## Al diffusion along the Σ5 (001) twist grain boundary in fcc Rh
PBEsol results
remark: the same calculation in r2SCAN missed its lab check
E_seg relative to the most stable bulk Rh site (negative = bound): -0.19 eV

## interfacial diffusion of P at the Rh(111)/β-Si3N4(0001) coincidence interface, matched at 25:3 surface cells, rotated by 30°, Si3N4 strained by 2% and 2%
PBEsol results
remark: the same calculation in r2SCAN missed its lab check; an idealized interface
E_seg relative to the most stable bulk Rh site (negative = bound): -1.80 eV

## Mg diffusion along the coincidence interface of Rh(111) with Ti-terminated TiN(111), matched at 16:13 surface cells, rotated by 13.9°, TiN strained by -0.4% and -0.4%
RPBE results
remark: the same calculation in r2SCAN missed its lab check; an idealized interface; metastable, as the host can rebuild around the defect
E_seg relative to the most stable bulk Rh site (negative = bound): -0.14 eV

## interfacial diffusion of Ni at the Rh(111)/α-Al2O3(0001) coincidence interface with Al termination, matched at 3:1 surface cells, rotated by 30°, Al2O3 strained by -2.2% and -2.2%
PBEsol results
remark: the same calculation in r2SCAN missed its lab check; an idealized interface; the cell's two interfaces act on each other across the thin layer
E_seg relative to the most stable bulk Rh site (negative = bound): -0.17 eV